Calculated properties

Crystal, Space group, Case, Theory, Result
tetragonal N2SbU2(001) slab, I4/mmm, "top layer half a layer of Sb, then U", r2SCAN, outer atoms move out from slab middle (Sb) -0.24 Å
monoclinic S2SeSr6Te3(131) slab, C2/m, "top layer S2SeSr6Te3, then S2SeSr6Te3", r2SCAN+rVV10, outer atoms move out from slab middle (Sr) -0.07 Å; outer atoms move out from slab middle (Te) 0.18 Å; outer atoms move out from slab middle (S) -0.12 Å; outer atoms move out from slab middle (Se) -0.03 Å
orthorhombic La2Mo2O7(001) slab, Pnnm, "top layer La2Mo2O7, then La2Mo2O7", r2SCAN, outer atoms move out from slab middle (La) -0.14 Å; outer atoms move out from slab middle (Mo) -0.12 Å
spinel CuS4V2(111) slab, -, "top layer half a layer of V, then Cu", r2SCAN, outer atoms move out from slab middle (V) -0.56 Å
rock salt PbSe(111) slab, Fm-3m, "top layer half a layer of Pb, then Se", r2SCAN+rVV10, outer atoms move out from slab middle (Pb) -0.36 Å
orthorhombic Si4Y3Zn4(100) slab, Immm, "top layer Si4Y3Zn4, then Si4Y3Zn4", r2SCAN, outer atoms move out from slab middle (Y) -0.09 Å; outer atoms move out from slab middle (Si) -0.01 Å
orthorhombic CrVO4, Cmcm, "(112) surface, ending in half a plane of O over half a plane of O and O", r2SCAN+U, outer atoms move out from slab middle (O) 0.09 Å
tetragonal AlF4Rb(001) slab, P4/mbm, "top layer half a layer of Rb, then F", r2SCAN, outer atoms move out from slab middle (Rb) -0.57 Å